First-principles data

## Ag$_{2}$ZnCl$_{4}$ in I-4, tetragonal
PBEsol results
elastic stiffness coefficient c$_{13}$: 9.52 GPa
elastic stiffness coefficient c$_{33}$: 12.42 GPa
elastic stiffness coefficient c$_{44}$: 4.11 GPa
ν$_{VRH}$: 0.351

## K$_{3}$MoO$_{3}$F$_{3}$ in R3, rhombohedral
PBEsol results
elastic stiffness coefficient c$_{13}$: 23.96 GPa
elastic stiffness coefficient c$_{33}$: 37.81 GPa
elastic stiffness coefficient c$_{44}$: 18.41 GPa
ν$_{VRH}$: 0.302

## W$_{2}$Ir$_{3}$Co$_{3}$ in P-6m2, hexagonal
PBEsol results
elastic stiffness coefficient c$_{13}$: 196.8 GPa
elastic stiffness coefficient c$_{33}$: 623.5 GPa
elastic stiffness coefficient c$_{44}$: 151.7 GPa
largest atomic spin magnetic moment: 0.532 μB
ν$_{VRH}$: 0.276

## PdSnSe$_{2}$ in R-3m, rhombohedral
PBEsol results
elastic stiffness coefficient c$_{13}$: 71.24 GPa
elastic stiffness coefficient c$_{33}$: 100.9 GPa
elastic stiffness coefficient c$_{44}$: 50.09 GPa
ν$_{VRH}$: 0.339
polycrystalline longitudinal sound velocity: 4.042 km s⁻¹
transverse acoustic velocity v$_{T}$ in polycrystalline form: 1.996 km s⁻¹

## TiNbMoZn in P4mm, tetragonal
PBEsol results
elastic stiffness coefficient c$_{13}$: 117.4 GPa
elastic stiffness coefficient c$_{33}$: 229.1 GPa
elastic stiffness coefficient c$_{44}$: 45.55 GPa
ν$_{VRH}$: 0.350
polycrystalline longitudinal sound velocity: 5.473 km s⁻¹
transverse acoustic velocity v$_{T}$ in polycrystalline form: 2.631 km s⁻¹

## BaAl2S4 in P4/nbm
PBEsol results
elastic stiffness coefficient c$_{13}$: 17.95 GPa
elastic stiffness coefficient c$_{33}$: 105.1 GPa
elastic stiffness coefficient c$_{44}$: 18.14 GPa
ν$_{VRH}$: 0.264
polycrystalline longitudinal sound velocity: 4.512 km s⁻¹
transverse acoustic velocity v$_{T}$ in polycrystalline form: 2.556 km s⁻¹

## VAl$_{5}$ in P6$_{3}$22, hexagonal
PBEsol results
elastic stiffness coefficient c$_{13}$: 70.45 GPa
elastic stiffness coefficient c$_{33}$: 206.8 GPa
elastic stiffness coefficient c$_{44}$: 79.57 GPa
largest atomic spin magnetic moment: 0.272 μB
ν$_{VRH}$: 0.240
polycrystalline longitudinal sound velocity: 7.691 km s⁻¹

## YPt$_{2}$Cu in I4/mmm, tetragonal
PBEsol results
elastic stiffness coefficient c$_{13}$: 134.7 GPa
elastic stiffness coefficient c$_{33}$: 231.1 GPa
elastic stiffness coefficient c$_{44}$: 64.75 GPa
ν$_{VRH}$: 0.347
polycrystalline longitudinal sound velocity: 4.133 km s⁻¹
transverse acoustic velocity v$_{T}$ in polycrystalline form: 2.002 km s⁻¹

## Rh$_{4}$Ni$_{5}$ in I4/mmm, tetragonal
PBEsol results
elastic stiffness coefficient c$_{13}$: 194.5 GPa
elastic stiffness coefficient c$_{33}$: 334.8 GPa
elastic stiffness coefficient c$_{44}$: 156.8 GPa
largest atomic spin magnetic moment: 0.635 μB
ν$_{VRH}$: 0.295
polycrystalline longitudinal sound velocity: 6.084 km s⁻¹

## Na$_{2}$AgCl$_{3}$ in I4/mmm, tetragonal
PBEsol results
elastic stiffness coefficient c$_{13}$: 20.92 GPa
elastic stiffness coefficient c$_{33}$: 64.72 GPa
elastic stiffness coefficient c$_{44}$: 10.13 GPa
ν$_{VRH}$: 0.327
polycrystalline longitudinal sound velocity: 3.951 km s⁻¹
transverse acoustic velocity v$_{T}$ in polycrystalline form: 2.005 km s⁻¹

## Rh$_{5}$Co$_{8}$Ni$_{3}$ in P3m1, trigonal
PBEsol results
elastic stiffness coefficient c$_{13}$: 142.1 GPa
elastic stiffness coefficient c$_{33}$: 443.4 GPa
elastic stiffness coefficient c$_{44}$: 93.86 GPa
largest atomic spin magnetic moment: 1.855 μB
ν$_{VRH}$: 0.295

## CrPdAu2 in P4/mmm
HSE06 results
elastic stiffness coefficient c$_{13}$: 115.8 GPa
elastic stiffness coefficient c$_{33}$: 176.5 GPa
elastic stiffness coefficient c$_{44}$: 63.48 GPa
largest atomic spin magnetic moment: 4.047 μB
ν$_{VRH}$: 0.347
polycrystalline longitudinal sound velocity: 3.760 km s⁻¹

## Fe$_{2}$CoPt$_{7}$Ni$_{4}$ in P4mm, tetragonal
r²SCAN results
elastic stiffness coefficient c$_{13}$: 179.2 GPa
elastic stiffness coefficient c$_{33}$: 308.6 GPa
elastic stiffness coefficient c$_{44}$: 122.4 GPa
largest atomic spin magnetic moment: 3.278 μB
ν$_{VRH}$: 0.311

## MnPt$_{4}$Ni$_{5}$ in P4/m, tetragonal
PBEsol results
elastic stiffness coefficient c$_{13}$: 184.2 GPa
elastic stiffness coefficient c$_{33}$: 280.7 GPa
elastic stiffness coefficient c$_{44}$: 131.0 GPa
largest atomic spin magnetic moment: 3.327 μB
ν$_{VRH}$: 0.315
polycrystalline longitudinal sound velocity: 4.878 km s⁻¹

## Mn$_{2}$Pt$_{3}$Ni$_{5}$ in P4/mmm, tetragonal
PBEsol results
elastic stiffness coefficient c$_{13}$: 183.7 GPa
elastic stiffness coefficient c$_{33}$: 216.2 GPa
elastic stiffness coefficient c$_{44}$: 118.7 GPa
largest atomic spin magnetic moment: 3.251 μB
ν$_{VRH}$: 0.340

## RbIn4I5 in I4/m
PBEsol results
elastic stiffness coefficient c$_{13}$: 3.34 GPa
elastic stiffness coefficient c$_{33}$: 42.27 GPa
elastic stiffness coefficient c$_{44}$: 1.89 GPa
ν$_{VRH}$: 0.335

## TiPtIn in P-62m, hexagonal
r²SCAN results
elastic stiffness coefficient c$_{13}$: 114.0 GPa
elastic stiffness coefficient c$_{33}$: 166.4 GPa
elastic stiffness coefficient c$_{44}$: 68.76 GPa
largest atomic spin magnetic moment: 0.435 μB
ν$_{VRH}$: 0.327
polycrystalline longitudinal sound velocity: 4.517 km s⁻¹

## BaNi2Ge in R-3m
PBEsol results
elastic stiffness coefficient c$_{13}$: 30.96 GPa
elastic stiffness coefficient c$_{33}$: 110.3 GPa
elastic stiffness coefficient c$_{44}$: 11.88 GPa
ν$_{VRH}$: 0.328
polycrystalline longitudinal sound velocity: 4.064 km s⁻¹
transverse acoustic velocity v$_{T}$ in polycrystalline form: 2.057 km s⁻¹

## CsRbLa$_{2}$O$_{4}$ in P-6m2, hexagonal
PBEsol results
elastic stiffness coefficient c$_{13}$: 32.05 GPa
elastic stiffness coefficient c$_{33}$: 105.0 GPa
elastic stiffness coefficient c$_{44}$: 16.90 GPa
ν$_{VRH}$: 0.307
polycrystalline longitudinal sound velocity: 4.396 km s⁻¹
transverse acoustic velocity v$_{T}$ in polycrystalline form: 2.321 km s⁻¹

## ScGeTaO$_{6}$ in P4$_{2}$nm, tetragonal
PBEsol results
elastic stiffness coefficient c$_{13}$: 143.0 GPa
elastic stiffness coefficient c$_{33}$: 466.9 GPa
elastic stiffness coefficient c$_{44}$: 99.36 GPa
ν$_{VRH}$: 0.286
polycrystalline longitudinal sound velocity: 7.338 km s⁻¹
transverse acoustic velocity v$_{T}$ in polycrystalline form: 4.017 km s⁻¹

## Nb$_{2}$Co$_{3}$Zn$_{2}$ in R-3m, rhombohedral
PBEsol results
elastic stiffness coefficient c$_{13}$: 102.5 GPa
elastic stiffness coefficient c$_{33}$: 260.2 GPa
elastic stiffness coefficient c$_{44}$: 23.52 GPa
largest atomic spin magnetic moment: 0.852 μB
ν$_{VRH}$: 0.382
polycrystalline longitudinal sound velocity: 5.138 km s⁻¹

## Sc$_{3}$HfCu$_{2}$ in P4mm, tetragonal
r²SCAN results
elastic stiffness coefficient c$_{13}$: 63.75 GPa
elastic stiffness coefficient c$_{33}$: 120.3 GPa
elastic stiffness coefficient c$_{44}$: 49.09 GPa
largest atomic spin magnetic moment: 0.414 μB
ν$_{VRH}$: 0.283
polycrystalline longitudinal sound velocity: 4.721 km s⁻¹

## TiZr$_{2}$Ga$_{2}$ in P4/mbm, tetragonal
r²SCAN results
elastic stiffness coefficient c$_{13}$: 87.06 GPa
elastic stiffness coefficient c$_{33}$: 181.6 GPa
elastic stiffness coefficient c$_{44}$: 104.9 GPa
largest atomic spin magnetic moment: 1.237 μB
ν$_{VRH}$: 0.226
polycrystalline longitudinal sound velocity: 5.931 km s⁻¹

## ZrNi$_{2}$Cu in I4/mmm, tetragonal
PBEsol results
elastic stiffness coefficient c$_{13}$: 142.5 GPa
elastic stiffness coefficient c$_{33}$: 246.9 GPa
elastic stiffness coefficient c$_{44}$: 86.14 GPa
ν$_{VRH}$: 0.329
polycrystalline longitudinal sound velocity: 5.554 km s⁻¹
transverse acoustic velocity v$_{T}$ in polycrystalline form: 2.805 km s⁻¹